Simulation summary

interstitial H near the interface of amorphous La2O3 on amorphous HfO2, 6.3 Å into the amorphous La2O3 from interface 2, bonded to 1 O at charge +1, bonded to 4 La at charge -1 by HSE06 (remark: one site in one model; a metastable level; the H stays a proton, with its electrons on the stack's own atoms; this method missed its lab check; includes rebonding) -> E − E_V of amorphous La2O3 for the vertical 0 → +1 transition 2.88 eV, structural relaxation energy after vertical charging, q = 0 to q = +1 1.16 eV, total mass-weighted displacement, +1/0 3.7 amu^½ Å